crystal; system; method; remark; result
gas-phase reaction Cu(tfac) → Cu + tfac; tfac: trifluoroacetylacetonato; CCSD(T)//PBE0-D3(BJ); "not checked against measurements; the program warned about an electronic state"; BDE at 298 K 366.4 kJ/mol
amorphous In-Zn oxide (In:Zn = 2:1); "O atom (bonded to 3 In and 1 Zn; 3.97 Å from the defect) at interstitial H (charge -1; as H on metal; nearest metals In at 1.9 Å, In at 1.9 Å, In at 2.5 Å, In at 3.1 Å and In at 3.4 Å)"; LAK on r2SCAN geometries; "such values missed their lab check; a learned potential made the glass; the structure isn't a minimum in HSE06; usually not the lowest form at this charge; includes a lasting rearrangement of the glass"; ¹⁷O quadrupolar coupling constant C_Q -2.33 MHz